Calculated properties

Formula & Space group & Functional & Epitaxial strain on GaN(0001) at the optimal symmetry-conserving lattice match [%] & Minimum matching area on GaN(0001) within 2% lattice mismatch [Å²] & ε$_{misfit}$ for the best simple lattice match to GaN(0001) without symmetry breaking [%] & in-plane strain for the best simple epitaxial match to (0001)-oriented GaN [%] \\
\hline
CaHfO$_3$ & R3c & DFT-r2SCAN & 2.1 & 114 & 2.1 & 2.1 \\
cubic perovskite KTaO$_3$ & - & DFT-r2SCAN & 2.3 & 114 & 2.3 & 2.3 \\
Na$_4$AlSi$_7$ON$_{11}$ & P3$_1$ & DFT-r2SCAN & 0.5 & 26 & 0.5 & 0.5 \\
NH4NaLi2Lu3Be2F17 & P31c & DFT-r2SCAN & 0.0 & 26 & 0.0 & 0.0 \\